Simulation summary

Sc3US6 (space group P21/m)
functional: r2SCAN meta-GGA
average electron effective mass: 2.40 mₑ

Na$_5$SbS$_4$Cl$_2$ (space group #38)
functional: r2SCAN+rVV10
average electron effective mass: 1.30 mₑ